crystal	symmetry	case	theory	result
YMnTeO₆	C2/c, #15	-	r2SCAN+U	bulk modulus 151 GPa
Cm₂MoN₄	Fddd, #70	-	r2SCAN meta-GGA	electron mass (along a) 0.28 m_e; electron mass (along b) 0.50 m_e; electron mass (along c) 0.61 m_e
RbCoUN₃ (rubidium cobalt uranium nitride)	P2₁/m, #11	-	r2SCAN meta-GGA	electron density of states mass 13 m_e; effective density of conduction states at 300 K 1.2e+21 per cm³; distance to the next conduction band of its spin 0.01 eV; hole mass 2.9 m_e; hole density of states mass 4.1 m_e; effective density of valence states at 300 K 2.1e+20 per cm³
neptunium monocarbide	R3̄m, #166	-	r2SCAN meta-GGA	resistivity times mean free path along worst axis 16.2 ×10⁻¹⁶ Ω m²; spin polarisation of current 1 %
Y6AgZn3	P21/m	-	r2SCAN meta-GGA	resistivity times mean free path along worst axis 47.1 ×10⁻¹⁶ Ω m²
TlZnSnCl₅ (thallium zinc tin chloride)	C2/c, #15	-	r2SCAN+rVV10	mean Bader charge (Tl) 0.79 e; mean Bader charge (Zn) 1.18 e; mean Bader charge (Sn) 1.37 e; mean Bader charge (Cl) -0.67 e
Nb-Pt-Zn compound NbPtZn	Immm, #71	-	r2SCAN meta-GGA	absorption of a small sphere in water (400 to 700 nm) 11 μm²/μm³; absorption of a small sphere in water (700 to 1350 nm) 3.0 μm²/μm³
CaPd2Ga3	P6/mmm	-	r2SCAN meta-GGA	absorption of a small sphere in water (400 to 700 nm) 28 μm²/μm³; absorption of a small sphere in water (700 to 1350 nm) 4.5 μm²/μm³
Co-Ni-Ir compound Co₂Ni₉Ir	P4/mmm, #123	recoil-free γ-ray resonance absorption by iridium-193	r2SCAN meta-GGA	isomer shift against Ir metal (Ir) 0.69 mm/s
LaAlH6	R-3m	-	r2SCAN meta-GGA	electron mass (in the ab plane) 0.34 m_e; electron mass (along c) 0.99 m_e
Li₂MgZrTe₄ (lithium magnesium zirconium telluride)	P2/m, #10	-	r2SCAN+rVV10	calculated band gap 0.21 eV
Y3AlTe	C2/m	-	r2SCAN+rVV10	net moment 0.00 μB per atom
SrAg₂SnS₄ (strontium silver tin sulfide)	I222, #23	-	r2SCAN meta-GGA	calculated least direct gap slope with log volume 1.54 eV; hydrostatic bulk modulus 39.1 GPa
Hf₄AuC₂ (hafnium gold carbide)	Cmcm, #63	-	r2SCAN meta-GGA	energy of formation -0.82 eV per atom
La2Pd6Sn	P-3m1	-	r2SCAN meta-GGA	plasma frequency 3.51 eV; rms Fermi velocity 3.65 ×10⁵ m/s; resistivity times mean free path 17.7 ×10⁻¹⁶ Ω m²; lowest plasma frequency 2.87 eV; highest plasma frequency 4.53 eV; resistivity times mean free path along best axis 12.0 ×10⁻¹⁶ Ω m²
C14H14IN3O3S	P-1	-	r2SCAN + spin-orbit coupling	r2SCAN gap with the coupling 2.79 eV